DFT results

Si(110) surface with all other sites capped by H, band of the umbrella of CH3 bonded to Si (one mode per cell) at the reacting site after the step SiH3CH3(g) → SiH2CH3* + H* (at two bonded surface atoms (bare Si and bare Si)), A_cell = 1.3 nm²
functional: r²SCAN+rVV10
remark: not checked against measurements; this method's intensities are noisy on Si and Ge, and weak ones by twofold or more; the product may have lower forms
infrared intensity (per cell, field normal to the surface): 3.6 km/mol

amorphous SiO2 with 4.1 OH per nm², band of the bend of OH bonded to Si (the lower in wavenumber of 2 such; one mode per cell) at the reacting site before the step O-H* + O-Hf(C5H5)(NMe2)2* → (O)2Hf(C5H5)(NMe2)* + HNMe2 (earlier: HfCp(NMe2)3 binds at O-H and loses NMe2 as HNMe2), 1.5 nm² cell
functional: r²SCAN+rVV10
remark: not checked against measurements; one small patch, and a learned potential made the glass
infrared intensity (per cell, field normal to the surface): 3.6 km/mol